## CsRbLa2O4 (space group P-6m2), (11-20) surface, 5.6 Å film
r2SCAN results
ionization energy: 2.54 eV

## AsSe2 (space group C2/m), sheet, 2 layers
r²SCAN+D3(BJ) results
ionization energy: 5.16 eV

## (100)-oriented ordered Cd$_{0.2}$Hg$_{0.2}$Zn$_{0.6}$Se surface (space group Imm2, #44), 4.1 Å film
r2SCAN results
ionization energy: 5.66 eV

## (110)-oriented chalcopyrite-ordered In$_{0.5}$Ga$_{0.5}$As surface, 12.5 Å film
HSEsol results
ionization energy: 5.31 eV

## Mg2Cd2Se3Te (space group R3m), (11-20) surface, 10.8 Å film
HSE06 results
ionization energy: 5.94 eV

## (110)-oriented CuGd$_{3}$O$_{6}$ surface (space group P-1, #2), 5.9 Å film
HSE06 results
ionization energy: 6.42 eV

## (110)-oriented V$_{2}$HfO$_{6}$ surface (space group C2/m, #12), 12.9 Å film
HSE06 results
ionization energy: 6.70 eV

## (110)-oriented wolframite-type scandium tantalate surface (space group P2/c, #13), 7.3 Å film
r2SCAN results
ionization energy: 7.00 eV

## ε-indium monoselenide (space group P-6m2, #187), two-dimensional structure, 1 layer
r²SCAN+D3(BJ) results
ionization energy: 6.24 eV

## lanthanum iodide (space group Cmcm, #63), two-dimensional structure, 3 layers
TASK results
ionization energy: 6.31 eV

## LaBS3 (space group P21/m), (100) surface, 10.0 Å film
HSE06 results
ionization energy: 6.32 eV

## Ba3ZnN2O (space group P4/mmm), (110) surface, 5.7 Å film
r²SCAN+SOC results
ionization energy: 2.14 eV

## Zr$_{3}$Se$_{4}$Te$_{2}$ (space group C2/m, #12), two-dimensional structure, 2 layers
r2SCAN results
ionization energy: 5.23 eV

## (010)-oriented LiNaTe surface (space group Pnma, #62), 11.4 Å film
LDA results
ionization energy: 4.79 eV

## (10-10)-oriented Zn$_{5}$MgSe$_{4}$Te$_{2}$ surface (space group P31m, #157), 12.4 Å film
HISS results
ionization energy: 6.50 eV

## Bi4S5Se (space group C2/m), (010) surface, 4.0 Å film
SCAN results
ionization energy: 5.73 eV

## (010)-oriented CdAuKS$_{2}$ surface (space group P2/c, #13), 10.7 Å film
SCAN+rVV10 results
ionization energy: 5.15 eV

## (010)-oriented ordered In$_{0.5}$Ga$_{0.5}$P$_{0.75}$As$_{0.25}$ surface (space group Cm, #8), 8.1 Å film
HSE06 results
ionization energy: 5.77 eV

## LaAuO (space group P4/nmm), (101) surface, 3.5 Å film
PBEsol results
ionization energy: 3.84 eV

## InGaSe2 (space group C2/m), sheet, 1 layer
PBEsol+D3 results
ionization energy: 5.60 eV

## InSb$_{2}$S$_{4}$F, two-dimensional structure
PBEsol results
ionization energy: 5.95 eV

## (110)-oriented Na$_{5}$H$_{4}$F surface (space group C2/m, #12), 9.5 Å film
HSE06 results
ionization energy: 4.77 eV

## CuAlSSe (space group Cc), (010) surface, 3.8 Å film
HISS results
ionization energy: 7.03 eV

## InAlCl6, S substituting for Cl in a sheet, 1 in 24
r2SCAN results
remark: doubtful
ionization energy: 7.84 eV